ZnInGaO$_4$ (R3m), ordered model, 300 K, relaxation-time approximation
functional: r2SCAN + Boltzmann transport (3- and 4-phonon and isotope scattering)
remark: the real, disordered material conducts heat much less well
Λ$_{ph}$ at 10% cumulative κ$_{ph}$: 8.4 nm
Λ$_{ph}$ at 50% cumulative κ$_{ph}$: 170 nm
Λ$_{ph}$ at 90% cumulative κ$_{ph}$: 2300 nm

3C-SiC (F-43m), 300 K, relaxation-time approximation
functional: PBEsol (partly with r2SCAN force constants) + Boltzmann transport (3- and 4-phonon and isotope scattering)
Λ$_{ph}$ at 10% cumulative κ$_{ph}$: 77 nm
Λ$_{ph}$ at 50% cumulative κ$_{ph}$: 570 nm
Λ$_{ph}$ at 90% cumulative κ$_{ph}$: 13000 nm

diamond-cubic Ge (Fd-3m), 300 K, relaxation-time approximation
functional: PBEsol (partly with r2SCAN force constants) + Boltzmann transport (3- and 4-phonon and isotope scattering)
remark: the host's gap nearly or wholly closes in this functional
Λ$_{ph}$ at 10% cumulative κ$_{ph}$: 25 nm
Λ$_{ph}$ at 50% cumulative κ$_{ph}$: 410 nm
Λ$_{ph}$ at 90% cumulative κ$_{ph}$: 8900 nm

zinc-blende ZnSe (F-43m), 300 K, relaxation-time approximation
functional: PBEsol (partly with r2SCAN force constants) + Boltzmann transport (3- and 4-phonon and isotope scattering)
Λ$_{ph}$ at 10% cumulative κ$_{ph}$: 13 nm
Λ$_{ph}$ at 50% cumulative κ$_{ph}$: 180 nm
Λ$_{ph}$ at 90% cumulative κ$_{ph}$: 1500 nm

cubic BAs, 300 K, relaxation-time approximation
functional: HSE06 (partly with r2SCAN force constants) + Boltzmann transport (3- and 4-phonon and isotope scattering)
Λ$_{ph}$ at 10% cumulative κ$_{ph}$: 510 nm
Λ$_{ph}$ at 50% cumulative κ$_{ph}$: 980 nm
Λ$_{ph}$ at 90% cumulative κ$_{ph}$: 1700 nm

zinc-blende GeSi (F-43m), ordered model, 300 K, relaxation-time approximation
functional: HSE06 (partly with r2SCAN force constants) + Boltzmann transport (3- and 4-phonon and isotope scattering)
remark: the real, disordered material conducts heat much less well
Λ$_{ph}$ at 10% cumulative κ$_{ph}$: 78 nm
Λ$_{ph}$ at 50% cumulative κ$_{ph}$: 800 nm
Λ$_{ph}$ at 90% cumulative κ$_{ph}$: 4500 nm

alpha-Al$_2$O$_3$, 300 K, relaxation-time approximation
functional: r2SCAN + Boltzmann transport (3- and 4-phonon and isotope scattering)
Λ$_{ph}$ at 10% cumulative κ$_{ph}$: 6.5 nm
Λ$_{ph}$ at 50% cumulative κ$_{ph}$: 54 nm
Λ$_{ph}$ at 90% cumulative κ$_{ph}$: 660 nm